Calculated properties

Q: What does r²SCAN give for an O atom (bonded to 1 In, 1 Ga and 1 Zn; 3.46 Å from the defect) at an O vacancy holding two H (charge 0; as two H on metals; the missing O was bonded to 2 In and 1 Ga; nearest metals Ga at 1.9 Å, In at 2.0 Å, In at 2.5 Å, Zn at 3.1 Å and Ga at 3.4 Å) in amorphous InGaZnO4 (cooled at 3 K/ps) (remark: not checked against measurements; a learned potential made the glass; with the core hole its sign may differ)?
A: The initial-state ΔBE(O 1s) vs. the O mean in the defect-free film is -0.21 eV and the initial-state O 1s core-level binding energy shift relative to the same atom in the defect-free structure is 0.11 eV.